When orthorhombic YPdZn (Pnma) is calculated with DFT-r2SCAN, the Eliashberg coupling constant λ is 0.38, the share of the total EPC constant due to the three lowest-frequency phonon branches is 22 %, the superconducting T<sub>c</sub> is 0.14 K, the T<sub>c</sub>^aniso is 0.14 K, the Tc (McMillan) is 0.16 K and the Allen–Dynes T<sub>c</sub> is 0.16 K.
We ran DFT-r2SCAN on tetragonal LaRh<sub>2</sub>Zn<sub>4</sub> (P4<sub>2</sub>/mnm) and found that its Eliashberg coupling constant λ is 0.39, its share of the total EPC constant due to the three lowest-frequency phonon branches is 25 %, its superconducting T<sub>c</sub> is 0.13 K, its T<sub>c</sub>^aniso is 0.14 K, its Tc (McMillan) is 0.16 K and its Allen–Dynes T<sub>c</sub> is 0.16 K.
We ran DFT-r2SCAN on CaRu2P2 (I4/mmm) and found that its Eliashberg coupling constant λ is 0.29, its share of the total EPC constant due to the three lowest-frequency phonon branches is 45 %, its superconducting T<sub>c</sub> is 0.00 K, its T<sub>c</sub>^aniso is 0.00 K, its electronic specific heat coefficient γ including electron-phonon enhancement is 3.8 mJ/(K² mol of formula units) and its total DOS at the Fermi level (both spins) is 0.25 per eV per atom.
We ran PBEsol with spin–orbit coupling on hexagonal RhTe (P6<sub>3</sub>/mmc) and found that its Eliashberg coupling constant λ is 0.65, its share of the total EPC constant due to the three lowest-frequency phonon branches is 49 %, its superconducting T<sub>c</sub> is 2.5 K, its T<sub>c</sub>^aniso is 2.9 K, its Tc (McMillan) is 2.8 K and its Allen–Dynes T<sub>c</sub> is 2.8 K.
When rhombohedral Bi<sub>3</sub>Se<sub>4</sub> (R-3m) is calculated with PBEsol with spin–orbit coupling, the Eliashberg coupling constant λ is 0.70, the share of the total EPC constant due to the three lowest-frequency phonon branches is 22 %, the superconducting T<sub>c</sub> is 2.4 K, the T<sub>c</sub>^aniso is 2.4 K, the Tc (McMillan) is 2.7 K and the Allen–Dynes T<sub>c</sub> is 2.7 K.
We ran DFT-PBEsol on orthorhombic Ca<sub>3</sub>Rh<sub>2</sub>Ga<sub>3</sub> (Pnma) and found that its Eliashberg coupling constant λ is 0.41, its share of the total EPC constant due to the three lowest-frequency phonon branches is 16 %, its superconducting T<sub>c</sub> is 0.23 K, its T<sub>c</sub>^aniso is 0.24 K, its Tc (McMillan) is 0.27 K and its Allen–Dynes T<sub>c</sub> is 0.28 K.
When orthorhombic ScPtGe (Pnma) is calculated with PBEsol with spin–orbit coupling, the Eliashberg coupling constant λ is 0.44, the share of the total EPC constant due to the three lowest-frequency phonon branches is 22 %, the superconducting T<sub>c</sub> is 0.42 K, the T<sub>c</sub>^aniso is 0.44 K, the Tc (McMillan) is 0.50 K and the Allen–Dynes T<sub>c</sub> is 0.51 K.
We ran PBEsol with spin–orbit coupling on trigonal Hf<sub>2</sub>NbC<sub>3</sub> (P-3m1) and found that its Eliashberg coupling constant λ is 0.47, its share of the total EPC constant due to the three lowest-frequency phonon branches is 18 %, its superconducting T<sub>c</sub> is 1.6 K, its T<sub>c</sub>^aniso is 1.7 K, its Tc (McMillan) is 2.0 K and its Allen–Dynes T<sub>c</sub> is 2.1 K.
When orthorhombic ordered Hf<sub>0.25</sub>Ti<sub>0.75</sub>N (Cmmm) is calculated with DFT-r2SCAN, the Eliashberg coupling constant λ is 0.82, the share of the total EPC constant due to the three lowest-frequency phonon branches is 23 %, the superconducting T<sub>c</sub> is 12 K, the T<sub>c</sub>^aniso is 13 K, the Tc (McMillan) is 13 K and the Allen–Dynes T<sub>c</sub> is 14 K.
When tetragonal BaAg<sub>2</sub>Ge<sub>2</sub> (I4/mmm) is calculated with DFT-r2SCAN, the Eliashberg coupling constant λ is 0.39, the share of the total EPC constant due to the three lowest-frequency phonon branches is 31 %, the superconducting T<sub>c</sub> is 0.17 K, the T<sub>c</sub>^aniso is 0.19 K, the Tc (McMillan) is 0.21 K and the Allen–Dynes T<sub>c</sub> is 0.21 K.
We ran DFT-r2SCAN on YScPd (Pnma) and found that its Eliashberg coupling constant λ is 0.46, its share of the total EPC constant due to the three lowest-frequency phonon branches is 24 %, its superconducting T<sub>c</sub> is 0.49 K, its T<sub>c</sub>^aniso is 0.49 K, its Tc (McMillan) is 0.59 K and its Allen–Dynes T<sub>c</sub> is 0.60 K.
When orthorhombic BaSr<sub>2</sub>Ga<sub>2</sub>Ge<sub>2</sub> (Immm) is calculated with DFT-r2SCAN, the Eliashberg coupling constant λ is 0.42, the share of the total EPC constant due to the three lowest-frequency phonon branches is 41 %, the superconducting T<sub>c</sub> is 0.30 K, the T<sub>c</sub>^aniso is 0.41 K, the Tc (McMillan) is 0.34 K and the Allen–Dynes T<sub>c</sub> is 0.34 K.
When orthorhombic BaIrAl<sub>2</sub> (Cmcm) is calculated with DFT-r2SCAN, the Eliashberg coupling constant λ is 0.35, the share of the total EPC constant due to the three lowest-frequency phonon branches is 22 %, the superconducting T<sub>c</sub> is 0.00 K, the T<sub>c</sub>^aniso is 0.00 K, the electronic specific heat coefficient γ including electron-phonon enhancement is 4.9 mJ/(K² mol of formula units) and the total DOS at the Fermi level (both spins) is 0.38 per eV per atom.
We ran DFT-r2SCAN on As2ErNi4 (P4_2/mnm) and found that its Eliashberg coupling constant λ is 0.25, its share of the total EPC constant due to the three lowest-frequency phonon branches is 11 %, its superconducting T<sub>c</sub> without 4f moments is 0.00 K, its superconducting critical temperature T<sub>c</sub> in anisotropic theory with 4f magnetism ignored is 0.00 K, its electronic specific heat coefficient γ including electron-phonon enhancement is 12 mJ/(K² mol of formula units) and its total DOS at the Fermi level (both spins) is 0.59 per eV per atom.
When TiP-type HfP (P63/mmc) is calculated with PBEsol with spin–orbit coupling, the Eliashberg coupling constant λ is 0.19, the share of the total EPC constant due to the three lowest-frequency phonon branches is 18 %, the superconducting T<sub>c</sub> is 0.00 K, the T<sub>c</sub>^aniso is 0.00 K, the electronic specific heat coefficient γ including electron-phonon enhancement is 1.3 mJ/(K² mol of formula units) and the total DOS at the Fermi level (both spins) is 0.23 per eV per atom.
When half-Heusler MgAuSn (F-43m) is calculated with PBEsol with spin–orbit coupling, the Eliashberg coupling constant λ is 0.30, the share of the total EPC constant due to the three lowest-frequency phonon branches is 43 %, the superconducting T<sub>c</sub> is 0.00 K, the T<sub>c</sub>^aniso is 0.00 K, the electronic specific heat coefficient γ including electron-phonon enhancement is 3.2 mJ/(K² mol of formula units) and the total DOS at the Fermi level (both spins) is 0.34 per eV per atom.